Simulation summary

According to r2SCAN+rVV10 with HSE06 band edges, BiF<sub>3</sub>(100) on PbS(111) has a conduction offset (film less substrate) of 1.63 eV.
At the r2SCAN+rVV10 with HSE06 band edges level, P42/mmc PtS(101) on Fm-3m PbSe(100) (remark: this method missed its lab check) shows a conduction offset (film less substrate) of 0.76 eV.
At the r2SCAN+rVV10 with HSE06 band edges level, hexagonal MoTe<sub>2</sub>(0001) on SnS(100) (remark: this method missed its lab check) shows a conduction offset (film less substrate) of -0.33 eV.
At the r2SCAN+rVV10 with HSE06 band edges level, TlInSe<sub>2</sub>(100) on La<sub>4</sub>O<sub>4</sub>Se<sub>3</sub>(100) shows a conduction offset (film less substrate) of -1.38 eV.
At the r2SCAN+rVV10 with HSE06 band edges level, rhombohedral GeTe(11-20) on KNdTe<sub>2</sub>(10-11) (remark: 4f levels left out; this method missed its lab check) shows a conduction offset (film less substrate) of -0.19 eV.
At the r2SCAN+rVV10 with HSE06 band edges level, CsPbF<sub>3</sub>(110) on hexagonal BN(0001) shows a conduction offset (film less substrate) of -1.03 eV.
According to r2SCAN+rVV10 with HSE06 band edges, Bi<sub>2</sub>O<sub>3</sub>(010) on GeSb<sub>2</sub>Te<sub>4</sub>(0001) (remark: this method missed its lab check) has a conduction offset (film less substrate) of 1.48 eV.
At the r2SCAN+rVV10 with HSE06 band edges level, BiInO<sub>3</sub>(010) on LaYO<sub>3</sub>(100) shows a conduction offset (film less substrate) of -2.05 eV.
According to r2SCAN+rVV10 with HSE06 band edges, Fd-3m Bi2Sn2O7(110) on F-43m ZnTe(110) has a conduction offset (film less substrate) of -0.56 eV.
According to r2SCAN+rVV10 with HSE06 band edges, Pm-3m LaAlO3(110) on Fm-3m PbSe(110) (remark: this method missed its lab check) has a conduction offset (film less substrate) of 2.13 eV.
According to r2SCAN+rVV10 with HSE06 band edges, Ibam SiSe2(010) on Pbca PdSe2(001) has a conduction offset (film less substrate) of 0.73 eV.
At the r2SCAN+rVV10 with HSE06 band edges level, I4/mcm TlInSe2(211) on P42/mnm GeO2(110) (remark: this method missed its lab check) shows a conduction offset (film less substrate) of 0.43 eV.
At the r2SCAN+rVV10 with HSE06 band edges level, SrSiO<sub>3</sub>(10-1) on MgB<sub>4</sub>(100) (remark: this method missed its lab check) shows a conduction offset (film less substrate) of 0.14 eV.
At the r2SCAN+rVV10 with HSE06 band edges level, cubic GeTe(111) on BiF<sub>3</sub>(100) shows a conduction offset (film less substrate) of -0.58 eV.
According to r2SCAN+rVV10 with HSE06 band edges, AlP(110) on CsPbF<sub>3</sub>(110) (remark: this method missed its lab check) has a conduction offset (film less substrate) of 0.34 eV.
At the r2SCAN+rVV10 with HSE06 band edges level, SrCaSi(001) on CaAgAs(10-10) shows a conduction offset (film less substrate) of 0.46 eV.
At the r2SCAN+rVV10 with HSE06 band edges level, 6H SiC(10-10) on PbS(100) (remark: this method missed its lab check) shows a conduction offset (film less substrate) of 1.24 eV.
At the r2SCAN+rVV10 with HSE06 band edges level, Bi<sub>4</sub>Si<sub>3</sub>O<sub>12</sub>(100) on BeO(11-20) (remark: this method missed its lab check) shows a conduction offset (film less substrate) of -4.53 eV.
At the r2SCAN+rVV10 with HSE06 band edges level, R-3m Ge4As2Te7(0001) on Pnma YScO3(110) (remark: this method missed its lab check) shows a conduction offset (film less substrate) of -4.25 eV.
At the r2SCAN+rVV10 with HSE06 band edges level, La<sub>2</sub>Hf<sub>2</sub>O<sub>7</sub>(110) on PbSe(110) (remark: this method missed its lab check) shows a conduction offset (film less substrate) of 3.26 eV.
At the r2SCAN+rVV10 with HSE06 band edges level, P63/mmc SrIn2P2(0001) on P-62m CaAgAs(10-10) (remark: this method missed its lab check) shows a conduction offset (film less substrate) of 0.36 eV.
According to r2SCAN+rVV10 with HSE06 band edges, Lu<sub>2</sub>O<sub>3</sub>(110) on PbS(110) (remark: this method missed its lab check) has a conduction offset (film less substrate) of 2.93 eV.
At the r2SCAN+rVV10 with HSE06 band edges level, GeSb<sub>2</sub>Te<sub>4</sub>(0001) on CaZnF<sub>4</sub>(001) (remark: this method missed its lab check) shows a conduction offset (film less substrate) of -2.02 eV.
At the r2SCAN+rVV10 with HSE06 band edges level, SiC(110) [F-43m] on Bi<sub>4</sub>Si<sub>3</sub>O<sub>12</sub>(110) (remark: this method missed its lab check) shows a conduction offset (film less substrate) of -0.73 eV.